Computed values

crystal & symmetry & case & measured & theory & result \\
\hline
orthorhombic Ge1 O8 Si3 & Immm & under an applied pressure of 4 GPa & - & GGA-PBEsol & lowest optical phonon at the zone centre (negative if imaginary) 193.2 cm⁻¹ \\
orthorhombic K1 Nb1 O3 & Amm2 & +2% strain applied along the [100] axis & unstrained K1 Nb1 O3 (Amm2): electronic permittivity = 4.69 & GGA-PBE & lowest optical phonon at the zone centre (negative if imaginary) -216.6 cm⁻¹; mean electronic relative permittivity 5.356 \\
orthorhombic Ta1 W6 & Fmmm & - & - & EAM (force field) & lowest optical phonon at the zone centre (negative if imaginary) 51.16 cm⁻¹ \\
tetragonal Ag1 O1 & P4$_2$/mmc & under biaxial strain of +1.5% in the (001) plane & - & LDA & lowest optical phonon at the zone centre (negative if imaginary) 122.5 cm⁻¹ \\
ZrHfO4 & P-4m2 & +2% biaxial strain in the (001) plane & - & optB88-vdW & lowest optical phonon at the zone centre (negative if imaginary) -119.5 cm⁻¹ \\
tetragonal Ag1 Al6 Cu1 & P4/mmm & - & - & EAM (force field) & lowest optical phonon at the zone centre (negative if imaginary) 90.40 cm⁻¹ \\
WMo & Cmmm & +2.4% biaxial strain in the (100) plane & - & LDA & lowest optical phonon at the zone centre (negative if imaginary) 139.6 cm⁻¹ \\
trigonal C4 Hf1 Si3 & P3m1 & - & - & MACE-MPA-0 (machine-learned potential) & lowest optical phonon at the zone centre (negative if imaginary) 66.64 cm⁻¹ \\
HgMgSeTe & Pmm2 & - & - & PBE+D3 & lowest optical phonon at the zone centre (negative if imaginary) 22.86 cm⁻¹ \\
O1 Sn1 & - & sheet & - & GGA-PBE & lowest optical phonon at the zone centre (negative if imaginary) 100.5 cm⁻¹ \\
tetragonal La2 N1 P1 & P4/mmm & - & - & GGA-PBE & lowest optical phonon at the zone centre (negative if imaginary) -206.8 cm⁻¹ \\
orthorhombic B4 Cd1 H16 Mn1 & Cmm2 & - & - & PET-OMat-S (machine-learned potential) & lowest optical phonon at the zone centre (negative if imaginary) -136.9 cm⁻¹ \\
cubic Ba2 O6 Te1 Zn1 & Fm-3m & under biaxial strain of +1% in the (001) plane & - & GGA-PBEsol & lowest optical phonon at the zone centre (negative if imaginary) 97.64 cm⁻¹ \\
tetragonal C1 N8 Si5 & I-4 & - & - & GFN1-xTB (tight binding) & lowest optical phonon at the zone centre (negative if imaginary) 238.0 cm⁻¹ \\
InAlPSb & R3m & -2% biaxial strain in the (0001) plane & - & LDA & lowest optical phonon at the zone centre (negative if imaginary) 50.76 cm⁻¹ \\
monoclinic Mo1 Nb2 W1 & P2/m & - & - & PET-OMat-S (machine-learned potential) & lowest optical phonon at the zone centre (negative if imaginary) 139.2 cm⁻¹ \\
GeBiSbTe4 & - & sheet, +1% biaxial strain in its plane & - & PET-OMAD-S (machine-learned potential) & lowest optical phonon at the zone centre (negative if imaginary) 29.77 cm⁻¹ \\
hexagonal Bi1 In1 La2 O6 & P-6m2 & - & - & MACE-MPA-0 (machine-learned potential) & lowest optical phonon at the zone centre (negative if imaginary) -36.40 cm⁻¹ \\
hexagonal Ge1 Si1 & P-6m2 & - & - & GGA-PBEsol & lowest optical phonon at the zone centre (negative if imaginary) 66.04 cm⁻¹ \\
cubic CaTiO$_3$ & - & under an applied pressure of 6 GPa & - & LDA & lowest optical phonon at the zone centre (negative if imaginary) -137.7 cm⁻¹ \\
cubic Ga2 Li1 Ni1 & Fm-3m & at the lattice parameters of LiPtGa$_2$ & - & GGA-PBEsol & lowest optical phonon at the zone centre (negative if imaginary) 55.79 cm⁻¹ \\
TiSi & Cmmm & +1.5% biaxial strain in the (001) plane & - & LDA & lowest optical phonon at the zone centre (negative if imaginary) 128.3 cm⁻¹ \\
trigonal Te2 Zr1 & P-3m1 & - & - & optB88-vdW & lowest optical phonon at the zone centre (negative if imaginary) 98.90 cm⁻¹ \\
tetragonal Ca1 Cl1 Mg1 N1 & I-4m2 & - & - & PET-MAD-S 1.6 (machine-learned potential) & lowest optical phonon at the zone centre (negative if imaginary) -213.2 cm⁻¹ \\